{"compound": "SiSn", "space_group": "P3m1", "system": "Al substituting for Si (site 2 of 4), 25% Al", "method": "LDA", "average DOS within approximately ±0.4 eV of the Fermi level [states/eV per atom]": 0.200}
{"compound": "GeSb2Te4", "space_group": "R-3m", "method": "r2SCAN", "average DOS within approximately ±0.4 eV of the Fermi level [states/eV per atom]": 0.433}
{"compound": "Pb2Si2Ge3C", "space_group": "Fmm2", "method": "PBE", "average DOS within approximately ±0.4 eV of the Fermi level [states/eV per atom]": 0.322}
{"compound": "PtSSe", "space_group": "P2_1/m", "method": "GFN1-xTB (tight binding)", "remark": "doubtful: it relaxed to a cell whose proportions differ from the given one's by over 8%", "average DOS within approximately ±0.4 eV of the Fermi level [states/eV per atom]": 0.112}
{"compound": "SnPt2Se6", "space_group": "R-3", "method": "optB88-vdW", "average DOS within approximately ±0.4 eV of the Fermi level [states/eV per atom]": 0.163}
{"compound": "ordered Hf0.5Zr0.5N", "space_group": "C2/m", "system": "O-for-N substitution (next to 2 Hf and 4 Zr), 25% O substitution", "method": "PBEsol", "average DOS within approximately ±0.4 eV of the Fermi level [states/eV per atom]": 0.336}
{"compound": "AgCu2Sn", "space_group": "P-6m2", "system": "Ge substituting for Sn, 1 in 8", "method": "LDA", "average DOS within approximately ±0.4 eV of the Fermi level [states/eV per atom]": 0.415}
{"compound": "bcc iron", "method": "r2SCAN", "average DOS within approximately ±0.4 eV of the Fermi level [states/eV per atom]": 0.622, "spin polarization around the Fermi energy [%]": -62.96, "largest atomic spin magnetic moment [μB]": 2.800, "measured": "ordered moment 2.2 μB (bcc, for Fe, 0 K, neutron diffraction)"}
{"compound": "HfNbSe4", "system": "Br substituting for Se (next to 1 Hf and 2 Nb) in a sheet, 6.25% Br", "method": "PBE", "remark": "doubtful: the cells may differ in a second way, such as a distortion that only some of them made, so their differences needn't come from the stated change", "average DOS within approximately ±0.4 eV of the Fermi level [states/eV per atom]": 0.352}
{"compound": "Hf2CSn MAX phase", "space_group": "P6_3/mmc", "system": "Pb-for-Sn substitution, 12.5% Pb substitution", "method": "RPBE", "remark": "doubtful", "average DOS within approximately ±0.4 eV of the Fermi level [states/eV per atom]": 0.360}
{"compound": "Ti2C", "space_group": "Fd-3m", "system": "neutral O interstitial, 24-atom cell", "method": "PBE", "average DOS within approximately ±0.4 eV of the Fermi level [states/eV per atom]": 0.517}
{"compound": "NbWCN", "space_group": "P3m1", "system": "Ti-for-Nb substitution (site 3 of 3), 11.1% Ti substitution", "method": "PBE", "average DOS within approximately ±0.4 eV of the Fermi level [states/eV per atom]": 0.439}
{"compound": "HfZr2CN2", "space_group": "P3m1", "method": "WC", "average DOS within approximately ±0.4 eV of the Fermi level [states/eV per atom]": 0.287}
{"compound": "Al2GeI2", "system": "Sb-for-Ge substitution in a sheet, site fraction 1/7", "method": "PBE", "average DOS within approximately ±0.4 eV of the Fermi level [states/eV per atom]": 0.234}
{"compound": "CrMo3C2N2", "space_group": "P-3m1", "system": "O-for-N substitution, site fraction 1/8", "method": "PBEsol", "remark": "doubtful", "average DOS within approximately ±0.4 eV of the Fermi level [states/eV per atom]": 0.366}
{"compound": "Ge3C", "space_group": "P6_3mc", "method": "PBE+D3", "remark": "doubtful", "average DOS within approximately ±0.4 eV of the Fermi level [states/eV per atom]": 0.174}